Computed values

| crystal | symmetry | case | theory | remark | E_vac − EF [eV] |
|---|---|---|---|---|---|
| Pt3NiAl5 | P3m1 | (11-20) surface, 4.1 Å film | HSE06 | - | 4.6 |
| Mg3Y3CuGe2(10-10) slab | P-62m, no. 189 | 12.4 Å film | r²SCAN+D3(BJ) | - | 3.0 |
| Co2PdSi2(100) slab | P4/mbm, no. 127 | 6.6 Å film | vdW-DF-C09 | - | 4.8 |
| HfNb2Ge | - | thin (001)-oriented layer, about 8 Å thick (on the ordered crystal's own axes), with Ta for the outermost Nb | HSE06 | - | 4.4 |
| HfZr4Zn5 | P4/mmm | (110) surface, 7.0 Å film | PBEsol | - | 4.2 |
| MoFePtNi | - | thin (100)-oriented layer, about 7 Å thick, with Ru for the outermost Fe | r2SCAN | doubtful | 4.8 |
| Ti2VSn(110) slab | P4/mmm, no. 123 | 7.0 Å film | PBEsol | - | 4.5 |
| LaCo4B4 | P42/n | (001) surface, 7.5 Å film | MS-PBEl | - | 3.6 |
| Ca2Pd(10-10) slab | P-62m, no. 189 | 20.5 Å film | HSE03+SOC | doubtful: this k-mesh is coarse for a metal | 2.6 |
| CaY4Rh5(101) slab | P4/mmm, no. 123 | 10.0 Å film | MS-B86bl | - | 3.0 |
| NiAgCu4Al2 | R3m | (11-20) surface, 8.3 Å film | SG4 | - | 4.7 |
| NbPt6Ni2(100) slab | C2/m, no. 12 | 5.5 Å film | r2SCAN | - | 5.1 |
| La2InGa | Fm-3m | (110) surface, 16.2 Å film | HSE06 | - | 3.0 |
| NiAs-type niobium monosulfide(10-10) slab | - | 16.9 Å film | r2SCAN | - | 4.1 |
| Ru3Co2Ni2(010) slab | Cm, no. 8 | 6.4 Å film | r2SCAN | doubtful | 4.5 |
| Mg2RuGa(10-10) slab | P63/mmc, no. 194 | 3.7 Å film | r²SCAN+SOC | - | 3.4 |